According to vdW-DF-C09, Co2 La1 (Fd-3m) (ferromagnetic configuration) has a density of states within about 0.2 eV of the Fermi level of 1.433 states/eV per atom and a largest spin moment on one atom of 0.021 μB. At the SCAN+rVV10 level, Cd2 Hg2 K1 Sb3 (R-3m) shows a density of states within about 0.2 eV of the Fermi level of 0.074 states/eV per atom. At the MS2 level, Ir1 Li1 O6 Pb2 (R3) shows a density of states within about 0.2 eV of the Fermi level of 0.408 states/eV per atom. At the MS1 level, Al1 Mo3 (Immm) shows a density of states within about 0.2 eV of the Fermi level of 0.726 states/eV per atom and a mean Fermi velocity of 3.923 10⁵ m/s. At the LDA level, Si2 Sn3 Y2 (C2/m) shows a density of states within about 0.2 eV of the Fermi level of 0.478 states/eV per atom. At the HSE level, Al2 Pt1 Ti1 (P4/mmm) shows a density of states within about 0.2 eV of the Fermi level of 0.266 states/eV per atom and a mean Fermi velocity of 5.927 10⁵ m/s. At the r²SCAN+SOC level, Bi4 S2 Se1 (R-3m) shows a density of states within about 0.2 eV of the Fermi level of 0.147 states/eV per atom. According to mBEEF, Y2Co4Si3P (P4mm) has a density of states within about 0.2 eV of the Fermi level of 0.435 states/eV per atom, a spin polarisation near the Fermi level of 19.96 % and a largest spin moment on one atom of 0.655 μB. According to MS-B86bl, Ta2Si2CGe3 (Cmm2) has a density of states within about 0.2 eV of the Fermi level of 0.575 states/eV per atom. At the r²SCAN+rVV10 level, VTe2 (vanadium ditelluride) (P-3m1) shows a density of states within about 0.2 eV of the Fermi level of 0.729 states/eV per atom, a mean Fermi velocity of 2.453 10⁵ m/s, a spin polarisation near the Fermi level of 73.39 % and a largest spin moment on one atom of 1.641 μB. At the r²SCAN level, ordered LaCo2In0.5Ga1.5 (P-4m2) (uniaxial [001] strain of +1%, laterally clamped) shows a density of states within about 0.2 eV of the Fermi level of 0.606 states/eV per atom, an energy relative to the unstrained cell of 0.695 meV/atom and a uniaxial stress, positive in tension of 1.553 GPa. At the HISS level, Ga2 La1 (P6/mmm) (+1% uniaxial strain parallel to [1-100]) shows a density of states within about 0.2 eV of the Fermi level of 0.376 states/eV per atom, a mean Fermi velocity of 6.465 10⁵ m/s, an energy relative to the unstrained cell of 1.260 meV/atom and a uniaxial stress, positive in tension of 1.680 GPa.